O vacancy with 2 N in place of 2 O beside it near the interface of orthorhombic HfO2(100) on amorphous SiO2, 0.3 Å into the orthorhombic HfO2 from interface 1
functional: hybrid DFT (HSE06)
remark: one site in one model; the defect moves or rebonds away from this site; includes a wider rearrangement of the stack; this method missed its lab check
Fermi energy, from the orthorhombic HfO2 VBM, at which charge states +3 and 0 are equally stable: 1.82 eV
Fermi energy, from the orthorhombic HfO2 VBM, at which charge states 0 and -2 are equally stable: 5.25 eV